DFT results

Crystal, Space group, Theory, Result
Zn12Sn, I4/mmm, r2SCAN meta-GGA, Zn–Zn nearest-neighbor distance 2.57 angstrom; first-neighbor distance r(Zn–Sn) 3.15 angstrom
Sr2Pd6Sb, C2/m, r2SCAN meta-GGA, reflectivity at 450 nm 47 %; reflectivity at 550 nm 50 %; reflectivity at 633 nm 54 %; reflectivity at 650 nm 54 %